- Na2HgTe2 (space group Ibam): G0W0 from r2SCAN (with r2SCAN's spin-orbit coupling added) calculated least direct gap by G0W0 with spin-orbit coupling 1.84 eV, calculated excess of the least direct gap over the band gap by G0W0 with spin-orbit coupling 0.46 eV
- Sc₂Se₂S (space group C2/m): G0W0 from r2SCAN (with r2SCAN's spin-orbit coupling added) calculated least direct gap by G0W0 with spin-orbit coupling 2.76 eV, calculated excess of the least direct gap over the band gap by G0W0 with spin-orbit coupling 0.89 eV
- calcite-type InBO₃: G0W0 from r2SCAN (with r2SCAN's spin-orbit coupling added) calculated least direct gap by G0W0 with spin-orbit coupling 6.14 eV, calculated excess of the least direct gap over the band gap by G0W0 with spin-orbit coupling 0.48 eV
- ordered Cd₀.₂₅Zn₀.₇₅S (space group P4̄3m): G0W0 from r2SCAN (with r2SCAN's spin-orbit coupling added) calculated least direct gap by G0W0 with spin-orbit coupling 3.24 eV, calculated excess of the least direct gap over the band gap by G0W0 with spin-orbit coupling 0.00 eV
- ZnIn2GeN4 (space group I-42m): G0W0 from r2SCAN (with r2SCAN's spin-orbit coupling added) calculated least direct gap by G0W0 with spin-orbit coupling 1.52 eV, calculated excess of the least direct gap over the band gap by G0W0 with spin-orbit coupling 0.00 eV
- diopside (CaMgSi₂O₆): G0W0 from r2SCAN calculated least direct gap by G0W0 with spin-orbit coupling 8.52 eV, calculated excess of the least direct gap over the band gap by G0W0 with spin-orbit coupling 0.00 eV
- MgZnSe2 (space group I-42d): G0W0 from r2SCAN (with r2SCAN's spin-orbit coupling added) calculated least direct gap by G0W0 with spin-orbit coupling 3.51 eV, calculated excess of the least direct gap over the band gap by G0W0 with spin-orbit coupling 0.00 eV
- Bi₃InS₆ (bismuth indium sulfide) (space group P2₁/m): G0W0 from r2SCAN (with r2SCAN's spin-orbit coupling added) calculated least direct gap by G0W0 with spin-orbit coupling 1.87 eV, calculated excess of the least direct gap over the band gap by G0W0 with spin-orbit coupling 0.12 eV
- ZrSnO₄ (zirconium tin oxide) (space group Cmmm): G0W0 from r2SCAN (with r2SCAN's spin-orbit coupling added) calculated least direct gap by G0W0 with spin-orbit coupling 4.37 eV, calculated excess of the least direct gap over the band gap by G0W0 with spin-orbit coupling 0.00 eV
- Rb₂PtC₂ (rubidium platinum carbide) (space group P3̄m1): G0W0 from r2SCAN (with r2SCAN's spin-orbit coupling added) calculated least direct gap by G0W0 with spin-orbit coupling 1.88 eV, calculated excess of the least direct gap over the band gap by G0W0 with spin-orbit coupling 0.00 eV
- Zr3N4 (space group Pnma): G0W0 from r2SCAN (with r2SCAN's spin-orbit coupling added) calculated least direct gap by G0W0 with spin-orbit coupling 1.96 eV, calculated excess of the least direct gap over the band gap by G0W0 with spin-orbit coupling 0.02 eV
- kyawthuite (BiSbO₄): G0W0 from r2SCAN (with r2SCAN's spin-orbit coupling added) calculated least direct gap by G0W0 with spin-orbit coupling 4.48 eV, calculated excess of the least direct gap over the band gap by G0W0 with spin-orbit coupling 0.04 eV
- PbHg2I6 (space group C2/c): G0W0 from r2SCAN (with r2SCAN's spin-orbit coupling added) calculated least direct gap by G0W0 with spin-orbit coupling 2.93 eV, calculated excess of the least direct gap over the band gap by G0W0 with spin-orbit coupling 0.20 eV
- BaS₃ (barium sulfide) (space group P4̄2₁m): G0W0 from r2SCAN (with r2SCAN's spin-orbit coupling added) calculated least direct gap by G0W0 with spin-orbit coupling 3.02 eV, calculated excess of the least direct gap over the band gap by G0W0 with spin-orbit coupling 0.00 eV
- NaNb₃O₈ (sodium niobium oxide) (space group Ibam): G0W0 from r2SCAN (with r2SCAN's spin-orbit coupling added) calculated least direct gap by G0W0 with spin-orbit coupling 3.94 eV, calculated excess of the least direct gap over the band gap by G0W0 with spin-orbit coupling 0.05 eV
- AgPtO₂ (silver platinum oxide) (space group P2/m): G0W0 from r2SCAN (with r2SCAN's spin-orbit coupling added) calculated least direct gap by G0W0 with spin-orbit coupling 1.67 eV, calculated excess of the least direct gap over the band gap by G0W0 with spin-orbit coupling 0.28 eV
- Ag₂InBS₄ (space group I4̄): G0W0 from r2SCAN (with r2SCAN's spin-orbit coupling added) calculated least direct gap by G0W0 with spin-orbit coupling 2.42 eV, calculated excess of the least direct gap over the band gap by G0W0 with spin-orbit coupling 0.23 eV
- ordered AgAlTe₀.₅Se₁.₅ (space group C2): G0W0 from r2SCAN (with r2SCAN's spin-orbit coupling added) calculated least direct gap by G0W0 with spin-orbit coupling 2.42 eV, calculated excess of the least direct gap over the band gap by G0W0 with spin-orbit coupling 0.00 eV
- Mg2GeSe4 (space group I-42m): G0W0 from r2SCAN (with r2SCAN's spin-orbit coupling added) calculated least direct gap by G0W0 with spin-orbit coupling 3.83 eV, calculated excess of the least direct gap over the band gap by G0W0 with spin-orbit coupling 0.14 eV
- Ag2Ga2Te3Se (space group C2): G0W0 from r2SCAN (with r2SCAN's spin-orbit coupling added) calculated least direct gap by G0W0 with spin-orbit coupling 1.18 eV, calculated excess of the least direct gap over the band gap by G0W0 with spin-orbit coupling 0.00 eV
- Ca₄HfN₄ (calcium hafnium nitride) (space group P1̄): G0W0 from r2SCAN (with r2SCAN's spin-orbit coupling added) calculated least direct gap by G0W0 with spin-orbit coupling 2.44 eV, calculated excess of the least direct gap over the band gap by G0W0 with spin-orbit coupling 0.13 eV
- Sr6Nb2O11 (space group P1): G0W0 from r2SCAN (with r2SCAN's spin-orbit coupling added) calculated least direct gap by G0W0 with spin-orbit coupling 5.75 eV, calculated excess of the least direct gap over the band gap by G0W0 with spin-orbit coupling 0.06 eV
- Pb₂Y₂O₇ (lead yttrium oxide) (space group Fd3̄m): G0W0 from r2SCAN (with r2SCAN's spin-orbit coupling added) calculated least direct gap by G0W0 with spin-orbit coupling 2.48 eV, calculated excess of the least direct gap over the band gap by G0W0 with spin-orbit coupling 0.00 eV
- BaBS3 (space group P21/c): G0W0 from r2SCAN (with r2SCAN's spin-orbit coupling added) calculated least direct gap by G0W0 with spin-orbit coupling 4.22 eV, calculated excess of the least direct gap over the band gap by G0W0 with spin-orbit coupling 0.00 eV
- rock salt BaO: G0W0 from r2SCAN (with r2SCAN's spin-orbit coupling added) calculated least direct gap by G0W0 with spin-orbit coupling 3.81 eV, calculated excess of the least direct gap over the band gap by G0W0 with spin-orbit coupling 0.00 eV
- Ga₂Si₂O₇ (space group C2/c): G0W0 from r2SCAN (with r2SCAN's spin-orbit coupling added) calculated least direct gap by G0W0 with spin-orbit coupling 7.30 eV, calculated excess of the least direct gap over the band gap by G0W0 with spin-orbit coupling 0.00 eV
- SnWO₄ (tin tungsten oxide) (space group Pnna): G0W0 from r2SCAN (with r2SCAN's spin-orbit coupling added) calculated least direct gap by G0W0 with spin-orbit coupling 2.54 eV, calculated excess of the least direct gap over the band gap by G0W0 with spin-orbit coupling 0.02 eV
- Sr3Be2O5 (space group P21/c): G0W0 from r2SCAN (with r2SCAN's spin-orbit coupling added) calculated least direct gap by G0W0 with spin-orbit coupling 6.66 eV, calculated excess of the least direct gap over the band gap by G0W0 with spin-orbit coupling 0.12 eV
- PbTi₂SnO₆ (lead titanium tin oxide) (space group Amm2): G0W0 from r2SCAN (with r2SCAN's spin-orbit coupling added) calculated least direct gap by G0W0 with spin-orbit coupling 3.03 eV, calculated excess of the least direct gap over the band gap by G0W0 with spin-orbit coupling 0.00 eV
- Na₂ZnI₄ (sodium zinc iodide) (space group Pnma): G0W0 from r2SCAN (with r2SCAN's spin-orbit coupling added) calculated least direct gap by G0W0 with spin-orbit coupling 5.19 eV, calculated excess of the least direct gap over the band gap by G0W0 with spin-orbit coupling 0.00 eV
- SrMg₂Ga₂N₄ (strontium magnesium gallium nitride) (space group P4/m): G0W0 from r2SCAN (with r2SCAN's spin-orbit coupling added) calculated least direct gap by G0W0 with spin-orbit coupling 3.20 eV, calculated excess of the least direct gap over the band gap by G0W0 with spin-orbit coupling 0.00 eV
- SiTe (space group Cmc21): G0W0 from r2SCAN (with r2SCAN's spin-orbit coupling added) calculated least direct gap by G0W0 with spin-orbit coupling 1.31 eV, calculated excess of the least direct gap over the band gap by G0W0 with spin-orbit coupling 0.18 eV